Computed values

## Al7P4As3 [R3m]
GGA-PBE results
formation energy: -0.56 eV/atom

## orthorhombic YSc$_4$N$_5$ [Immm]
BLYP results
remark: doubtful: it includes the strain energy of another functional's geometry
formation energy: -2.12 eV/atom

## orthorhombic Ba$_3$Al$_2$Si$_2$ [Immm]
GGA-PBEsol results
formation energy: -0.38 eV/atom

## Si4C3Ge [Cm]
GGA-PBEsol results
remark: doubtful: it includes the strain energy of another functional's geometry
formation energy: 0.20 eV/atom